First-principles data

HSE predicts that a regular C-C bond near the interface of SiO2 with the (0001) and (000-1) faces of 4H-SiC (model 4) (1.1 Å into the 4H-SiC from interface 1, the Si face, (0001), of 4H-SiC against SiO2, at a site bonded to 1 C + 3 Si) (remark: one site in one model) has a shortest distance across the site, C-C (charge state -2) of 1.59 Å.